Compound, Functional, Remark, Static relative permittivity
amorphous silicon lanthanum aluminum oxynitride (Si0.82La0.12Al0.06O0.801N0.739), r²SCAN, a learned potential made the glass, 9.119